At the ωB97X-D3(BJ) level, gaseous NiCl2(NMe3)⁻ (doublet, anion of: dichloro(trimethylamine)nickel) shows a Hirshfeld charge on the Ni atom of -0.06 e, a least positive Hirshfeld charge on one Cl atom of -0.49 e, a most positive Hirshfeld charge on one Cl atom of -0.48 e, a Hirshfeld charge on the trimethylamine ligand of 0.02 e, a Hirshfeld spin population on the Ni atom of 0.94 and a Hirshfeld spin population on each Cl atom of 0.02.